Computed values

Na3MnIn3Br8 (R-3m) by DFT-HSE06 => theoretical least direct gap 3.13 eV
Ca2HgUS6 (R3) by r2SCAN+rVV10 => theoretical least direct gap 1.29 eV, theoretical band gap with spin-orbit coupling 1.09 eV